Computed values

[r2SCAN] ZnFe₃Nb₂ [P6₃/mmc]: unscreened Drude plasma frequency ħω_p = 2.72 eV, minimum Drude plasma frequency over polarization directions = 2.33 eV, lowest-energy plasmon = 19.33 eV, negative of the ratio of the real to the imaginary part of the permittivity at 633 nm = 0.11, solar absorptance α_s (opaque) = 37 %, VLT (10 nm film) = 17 %
[r2SCAN] Mg2RhAg [Fm-3m]: unscreened Drude plasma frequency ħω_p = 6.69 eV, lowest-energy plasmon = 10.97 eV, negative of the ratio of the real to the imaginary part of the permittivity at 633 nm = 0.95, solar absorptance α_s (opaque) = 30 %, VLT (10 nm film) = 41 %, average interband contribution to Im(ε) in the 800–2500 nm range = 20
[r2SCAN] CaIrInGa [Cmc21]: unscreened Drude plasma frequency ħω_p = 4.78 eV, minimum Drude plasma frequency over polarization directions = 3.07 eV, lowest-energy plasmon = 13.20 eV, negative of the ratio of the real to the imaginary part of the permittivity at 633 nm = 0.52, solar absorptance α_s (opaque) = 40 %, VLT (10 nm film) = 37 %
[r2SCAN] Zr₅CN₄ [R3̄m]: unscreened Drude plasma frequency ħω_p = 7.13 eV, minimum Drude plasma frequency over polarization directions = 6.56 eV, lowest-energy plasmon = 15.18 eV, negative of the ratio of the real to the imaginary part of the permittivity at 633 nm = 5.8, solar absorptance α_s (opaque) = 22 %, VLT (10 nm film) = 75 %
[r2SCAN] Ni5CuGa6 [Cmmm]: unscreened Drude plasma frequency ħω_p = 6.61 eV, minimum Drude plasma frequency over polarization directions = 6.20 eV, lowest-energy plasmon = 17.27 eV, solar absorptance α_s (opaque) = 38 %, VLT (10 nm film) = 29 %, spectral width of the hyperbolic regime = 0.00 eV
[r2SCAN] Ag₃La [Pmmn]: unscreened Drude plasma frequency ħω_p = 3.66 eV, minimum Drude plasma frequency over polarization directions = 3.07 eV, lowest-energy plasmon = 9.71 eV, negative of the ratio of the real to the imaginary part of the permittivity at 633 nm = 0.75, solar absorptance α_s (opaque) = 37 %, VLT (10 nm film) = 39 %
[r2SCAN] Al₃FeLa [Pm3̄m]: unscreened Drude plasma frequency ħω_p = 2.07 eV, lowest-energy plasmon = 14.05 eV, solar absorptance α_s (opaque) = 51 %, VLT (10 nm film) = 24 %, average interband contribution to Im(ε) in the 800–2500 nm range = 22
[r2SCAN] Al₄TiY [F4̄3m]: unscreened Drude plasma frequency ħω_p = 2.77 eV, lowest-energy plasmon = 15.33 eV, solar absorptance α_s (opaque) = 42 %, VLT (10 nm film) = 15 %, average interband contribution to Im(ε) in the 800–2500 nm range = 35
[r2SCAN] SrRhPt [Imma]: unscreened Drude plasma frequency ħω_p = 4.37 eV, minimum Drude plasma frequency over polarization directions = 4.21 eV, lowest-energy plasmon = 22.10 eV, negative of the ratio of the real to the imaginary part of the permittivity at 633 nm = 0.54, solar absorptance α_s (opaque) = 36 %, VLT (10 nm film) = 27 %
[r2SCAN] Ir₂ScSi₂ [P4/nmm]: unscreened Drude plasma frequency ħω_p = 3.97 eV, minimum Drude plasma frequency over polarization directions = 2.38 eV, lowest-energy plasmon = 21.31 eV, solar absorptance α_s (opaque) = 45 %, VLT (10 nm film) = 28 %, spectral width of the hyperbolic regime = 0.00 eV
[r2SCAN] Rh₂MoB₄ [Immm]: unscreened Drude plasma frequency ħω_p = 4.51 eV, minimum Drude plasma frequency over polarization directions = 3.64 eV, lowest-energy plasmon = 22.96 eV, solar absorptance α_s (opaque) = 43 %, VLT (10 nm film) = 18 %, spectral width of the hyperbolic regime = 0.00 eV
[r2SCAN] InMnCu₂S₄ [I4̄2m]: unscreened Drude plasma frequency ħω_p = 2.42 eV, lowest-energy plasmon = 1.24 eV, transparency window width above the plasmon energy = 1.22 eV, solar absorptance α_s (opaque) = 73 %, VLT (10 nm film) = 85 %, spectral width of the hyperbolic regime = 0.00 eV
[r2SCAN] Ga₄Ba₃Ge₂ [C2/m]: unscreened Drude plasma frequency ħω_p = 2.40 eV, minimum Drude plasma frequency over polarization directions = 1.80 eV, lowest-energy plasmon = 11.12 eV, solar absorptance α_s (opaque) = 58 %, VLT (10 nm film) = 31 %, spectral width of the hyperbolic regime = 0.00 eV
[r2SCAN] AgPt₂W [P4/mmm]: unscreened Drude plasma frequency ħω_p = 5.85 eV, minimum Drude plasma frequency over polarization directions = 5.78 eV, negative of the ratio of the real to the imaginary part of the permittivity at 633 nm = 0.31, solar absorptance α_s (opaque) = 34 %, VLT (10 nm film) = 20 %, spectral width of the hyperbolic regime = 0.00 eV
[r2SCAN] Ag3ScSb3Se8 [R-3m]: unscreened Drude plasma frequency ħω_p = 2.88 eV, minimum Drude plasma frequency over polarization directions = 2.48 eV, lowest-energy plasmon = 0.78 eV, transparency window width above the plasmon energy = 0.00 eV, solar absorptance α_s (opaque) = 54 %, VLT (10 nm film) = 20 %
[r2SCAN+rVV10] ScLa₃Sr₃Se₈ [R3̄m]: unscreened Drude plasma frequency ħω_p = 2.67 eV, minimum Drude plasma frequency over polarization directions = 2.58 eV, lowest-energy plasmon = 1.20 eV, transparency window width above the plasmon energy = 0.48 eV, solar absorptance α_s (opaque) = 75 %, VLT (10 nm film) = 89 %
[r2SCAN] Ca2MgCu3 [P63/mmc]: unscreened Drude plasma frequency ħω_p = 4.89 eV, lowest-energy plasmon = 10.65 eV, negative of the ratio of the real to the imaginary part of the permittivity at 633 nm = 2.4, solar absorptance α_s (opaque) = 22 %, VLT (10 nm film) = 51 %, spectral width of the hyperbolic regime = 0.00 eV
[r2SCAN] Sn₂Ag₂Ba [I4/mmm]: unscreened Drude plasma frequency ħω_p = 6.01 eV, minimum Drude plasma frequency over polarization directions = 3.89 eV, lowest-energy plasmon = 10.45 eV, negative of the ratio of the real to the imaginary part of the permittivity at 633 nm = 0.97, solar absorptance α_s (opaque) = 33 %, VLT (10 nm film) = 46 %
[r2SCAN] PdPtAgB [R3m]: unscreened Drude plasma frequency ħω_p = 5.13 eV, minimum Drude plasma frequency over polarization directions = 4.65 eV, lowest-energy plasmon = 21.41 eV, negative of the ratio of the real to the imaginary part of the permittivity at 633 nm = 0.39, solar absorptance α_s (opaque) = 41 %, VLT (10 nm film) = 32 %
[r2SCAN] Rh₃NpH [Pm3̄m]: unscreened Drude plasma frequency ħω_p = 4.87 eV, lowest-energy plasmon = 11.46 eV, solar absorptance α_s (opaque) = 45 %, VLT (10 nm film) = 32 %, average interband contribution to Im(ε) in the 800–2500 nm range = 34
[r2SCAN] Ni₂Ca₃Ge₄ [C2/m]: unscreened Drude plasma frequency ħω_p = 3.38 eV, minimum Drude plasma frequency over polarization directions = 2.17 eV, lowest-energy plasmon = 14.60 eV, solar absorptance α_s (opaque) = 49 %, VLT (10 nm film) = 34 %, spectral width of the hyperbolic regime = 0.00 eV
[r2SCAN] Zn₆YCa₅ [Cmmm]: unscreened Drude plasma frequency ħω_p = 4.68 eV, minimum Drude plasma frequency over polarization directions = 4.35 eV, lowest-energy plasmon = 11.76 eV, negative of the ratio of the real to the imaginary part of the permittivity at 633 nm = 0.28, solar absorptance α_s (opaque) = 34 %, VLT (10 nm film) = 37 %
[r2SCAN] Nb6PdSn [Cmmm]: unscreened Drude plasma frequency ħω_p = 3.96 eV, minimum Drude plasma frequency over polarization directions = 3.26 eV, lowest-energy plasmon = 19.60 eV, negative of the ratio of the real to the imaginary part of the permittivity at 633 nm = 0.06, solar absorptance α_s (opaque) = 37 %, VLT (10 nm film) = 16 %
[r2SCAN] Pt₄PdMg₅ [P4/mmm]: unscreened Drude plasma frequency ħω_p = 7.01 eV, minimum Drude plasma frequency over polarization directions = 6.58 eV, lowest-energy plasmon = 15.68 eV, negative of the ratio of the real to the imaginary part of the permittivity at 633 nm = 0.70, solar absorptance α_s (opaque) = 30 %, VLT (10 nm film) = 29 %
[r2SCAN+rVV10] InPtTe₄ [C2/m]: unscreened Drude plasma frequency ħω_p = 3.57 eV, minimum Drude plasma frequency over polarization directions = 3.29 eV, lowest-energy plasmon = 17.16 eV, negative of the ratio of the real to the imaginary part of the permittivity at 633 nm = 0.06, solar absorptance α_s (opaque) = 42 %, VLT (10 nm film) = 20 %
[r2SCAN] Sc₆Ge₂AsS₃ [C2/m]: unscreened Drude plasma frequency ħω_p = 3.44 eV, minimum Drude plasma frequency over polarization directions = 3.33 eV, lowest-energy plasmon = 17.91 eV, solar absorptance α_s (opaque) = 58 %, VLT (10 nm film) = 35 %, spectral width of the hyperbolic regime = 0.00 eV
[r2SCAN] Zn₄Pt₄Sr₃ [Immm]: unscreened Drude plasma frequency ħω_p = 3.95 eV, minimum Drude plasma frequency over polarization directions = 3.58 eV, lowest-energy plasmon = 6.80 eV, negative of the ratio of the real to the imaginary part of the permittivity at 633 nm = 0.20, solar absorptance α_s (opaque) = 43 %, VLT (10 nm film) = 33 %
[r2SCAN] Y2RuSi [P21/m]: unscreened Drude plasma frequency ħω_p = 2.74 eV, minimum Drude plasma frequency over polarization directions = 2.03 eV, lowest-energy plasmon = 15.12 eV, negative of the ratio of the real to the imaginary part of the permittivity at 633 nm = 0.24, solar absorptance α_s (opaque) = 42 %, VLT (10 nm film) = 29 %
[r2SCAN+rVV10] CoCaB [P4/nmm]: unscreened Drude plasma frequency ħω_p = 1.82 eV, minimum Drude plasma frequency over polarization directions = 1.43 eV, lowest-energy plasmon = 10.70 eV, solar absorptance α_s (opaque) = 50 %, VLT (10 nm film) = 43 %, spectral width of the hyperbolic regime = 0.00 eV
[r2SCAN] MgAgSe₂ [P4/mmm]: unscreened Drude plasma frequency ħω_p = 4.83 eV, lowest-energy plasmon = 2.45 eV, transparency window width above the plasmon energy = 0.00 eV, negative of the ratio of the real to the imaginary part of the permittivity at 633 nm = 0.26, solar absorptance α_s (opaque) = 47 %, VLT (10 nm film) = 75 %
[r2SCAN] Sc2ZrSnC [P4/mmm]: unscreened Drude plasma frequency ħω_p = 3.57 eV, minimum Drude plasma frequency over polarization directions = 3.41 eV, lowest-energy plasmon = 16.31 eV, solar absorptance α_s (opaque) = 54 %, VLT (10 nm film) = 30 %, spectral width of the hyperbolic regime = 0.00 eV
[r2SCAN] Mg2Zr [C2/m]: unscreened Drude plasma frequency ħω_p = 3.36 eV, minimum Drude plasma frequency over polarization directions = 3.26 eV, lowest-energy plasmon = 13.04 eV, negative of the ratio of the real to the imaginary part of the permittivity at 633 nm = 0.15, solar absorptance α_s (opaque) = 38 %, VLT (10 nm film) = 18 %